Simulation summary

clausthalite (lead(II) selenide), -2.4% uniaxial strain along [111] | DFT (r2SCAN) | strain energy per atom 2.559 meV/atom | uniaxial tensile stress (negative in compression) -1.130 GPa
trigonal GeSi2 (space group P-3m1, No. 164), -0.5% biaxial strain in the (0001) plane | DFT (r2SCAN) | strain energy per atom 0.763 meV/atom | mean in-plane stress σ∥ (positive = tensile) -1.113 GPa
two-layer pseudowollastonite (monocalcium silicate), -1.2% uniaxial strain along [001] | DFT (r2SCAN) | strain energy per atom 0.721 meV/atom | uniaxial tensile stress (negative in compression) -1.443 GPa
CuAu-ordered AlGaAs2, -2.25% biaxial strain in the (100) plane, other dimensions held | DFT (LDA) | strain energy per atom 13.31 meV/atom | mean in-plane stress σ∥ (positive = tensile) -4.404 GPa
tetragonal Mg4CsPAs2 (space group P4/mmm, No. 123), +2% biaxial strain in the (100) plane, other dimensions held | vdW-DF3-opt1 | strain energy per atom 4.660 meV/atom | mean in-plane stress σ∥ (positive = tensile) 1.413 GPa
tetragonal In4As2PSb (space group I-4, No. 82), +1% biaxial strain in the (001) plane | GFN1-xTB (tight binding) | strain energy per atom 0.765 meV/atom | mean in-plane stress σ∥ (positive = tensile) 0.421 GPa
orthorhombic AlGaScN3 (space group Imm2, No. 44), -3% biaxial strain in the (001) plane | MACE-MPA-0 (machine-learned potential) | strain energy per atom 27.54 meV/atom | mean in-plane stress σ∥ (positive = tensile) -15.20 GPa
KTaAs2 (space group I-42d), +1.6% biaxial strain in the (001) plane, other dimensions held | DFT (PBEsol) | strain energy per atom 2.950 meV/atom | mean in-plane stress σ∥ (positive = tensile) 0.846 GPa
CsCl-type MgAu, +2.25% biaxial strain in the (001) plane, other dimensions held | MACE-MPA-0 (machine-learned potential) | strain energy per atom 8.312 meV/atom | mean in-plane stress σ∥ (positive = tensile) 3.099 GPa
monoclinic K3Cs5S2Se2 (space group Cm, No. 8), +2.4% uniaxial strain along [100] | DFT (r2SCAN) | strain energy per atom 0.877 meV/atom | uniaxial tensile stress (negative in compression) 0.263 GPa
tetragonal lead disulfide (PbS2) (space group I4/mcm, No. 140), +3.6% uniaxial strain along [100] | r2SCAN+SOC | strain energy per atom 3.083 meV/atom | uniaxial tensile stress (negative in compression) 1.176 GPa
Ga2O3 (space group Pbcn), -2% uniaxial strain along [001] | r2SCAN+rVV10 | strain energy per atom 3.799 meV/atom | uniaxial tensile stress (negative in compression) -6.590 GPa
monoclinic strontium diphosphate (Sr2P2O7) (space group C2/m, No. 12), +1.12% shear strain between [001] and [010] | r2SCAN+D4 | strain energy per atom 0.167 meV/atom | shearing stress 0.327 GPa
CdGeAsSb (space group Cc), +2% biaxial strain in the (100) plane | PET-OMat-S (machine-learned potential) | strain energy per atom 6.749 meV/atom | mean in-plane stress σ∥ (positive = tensile) 1.758 GPa
Ca3S2Te (space group P-3m1), -1.5% biaxial strain in the (0001) plane | PET-OMat-S (machine-learned potential) | strain energy per atom 3.503 meV/atom | mean in-plane stress σ∥ (positive = tensile) -1.461 GPa
CdSiP2 (space group I-42d), +1.5% uniaxial strain along [100] | DFT (LDA) | strain energy per atom 1.133 meV/atom | uniaxial tensile stress (negative in compression) 1.246 GPa
triclinic selenium monosulfide (SeS) (space group P1, No. 1), +1.5% biaxial strain in the (010) plane | r2SCAN+D3(BJ) (remark: doubtful: it relaxed to a cell whose proportions differ from the given one's by over 8%) | strain energy per atom 1.975 meV/atom | mean in-plane stress σ∥ (positive = tensile) 0.817 GPa
RbBrF6 (space group R-3m), +1.5% biaxial strain in the (10-10) plane | r2SCAN+D3(BJ)-ATM | strain energy per atom 0.900 meV/atom | mean in-plane stress σ∥ (positive = tensile) 0.577 GPa
BaS3 (space group P-421m), +1.5% biaxial strain in the (001) plane, other dimensions held | DFT (LDA) | strain energy per atom 2.780 meV/atom | mean in-plane stress σ∥ (positive = tensile) 1.632 GPa
tetragonal Ni2FeMn3 (space group P4/mmm, No. 123), -3% biaxial strain in the (110) plane | MEAM (force field) | strain energy per atom 21.33 meV/atom | mean in-plane stress σ∥ (positive = tensile) -10.12 GPa
rock-salt GaN (space group Fm-3m), -1% biaxial strain in the (111) plane | DFT (PBEsol) | strain energy per atom 3.476 meV/atom | mean in-plane stress σ∥ (positive = tensile) -6.027 GPa
monoclinic Mg3Te2S (space group Cc, No. 9), +1.5% biaxial strain in the (001) plane, other dimensions held | DFT (r2SCAN) | strain energy per atom 4.159 meV/atom | mean in-plane stress σ∥ (positive = tensile) 1.457 GPa
trigonal Al2GaN3 (space group P-3m1, No. 164), +1% uniaxial strain along [11-20] | MACE-MPA-0 (machine-learned potential) | strain energy per atom 1.055 meV/atom | uniaxial tensile stress (negative in compression) 3.792 GPa
orthorhombic ScSbO4 (space group Cmmm, No. 65), -1% biaxial strain in the (010) plane | DFT (PBEsol) | strain energy per atom 4.405 meV/atom | mean in-plane stress σ∥ (positive = tensile) -5.841 GPa